Q: What does DFT (r2SCAN) give for a fluorine–boron defect pair (F(O)–B(Be)) in alpha-BeO (charge -2, C1 symmetry)?
A: The length of the B–O bond at the defect center in a supercell of 104 lattice sites with single-k-point sampling is 1.462 Å, the shortest F–Be bond length at the defect (104-site supercell, single k-point) is 1.493 Å and the total spin magnetic moment is 0 Bohr magnetons.